DFT results

| crystal | system | theory | remark | result |
|---|---|---|---|---|
| pristine tungsten (100) surface | one impact of a neutral 8 eV He atom, normal incidence, impact parameters 1.08 Å to top-layer W and 1.44 Å to W at depth 1.5 Å, slab at 0 K, depth measured from the topmost host atom, positive inward | r²SCAN molecular dynamics | one trajectory, not a mean | distance from the projectile to its nearest atom (at 23.5 fs) 1.73 Å; distance from the projectile to its nearest atom (at 34.1 fs) 1.51 Å; distance from the projectile to its nearest atom (at 38.4 fs) 1.82 Å; distance from the projectile to its nearest atom (at 42 fs) 2.31 Å; distance from the projectile to its nearest atom (at 49 fs) 3.46 Å |
| NH2/NH-terminated amorphous Si3N4 after structural rearrangement | one impact of a neutral 35 eV Ar atom, incident along the normal, aimed at a point 0.1 Å from the middle of the widest gap between the top atoms, on a line that passes 1.87 Å from H 2.1 Å below the top and 0.54 Å from N 3.1 Å below the top, slab at 0 K, depths below the host's highest atom, negative above it | r²SCAN molecular dynamics | one trajectory, not a mean; a learned potential made the glass | distance from the projectile to its nearest atom (at 1 fs) 3.29 Å; distance from the projectile to its nearest atom (at 6 fs) 2.78 Å; distance from the projectile to its nearest atom (at 11 fs) 2.34 Å; distance from the projectile to its nearest atom (at 16.1 fs) 1.92 Å; distance from the projectile to its nearest atom (at 22 fs) 1.61 Å; distance from the projectile to its nearest atom (at 31.1 fs) 2.01 Å |